Within GGA-PBEsol, Ag1 Au1 K2 Te4 Zr1 [C222, #21] is found to have a conduction-band effective mass of 0.51 m₀.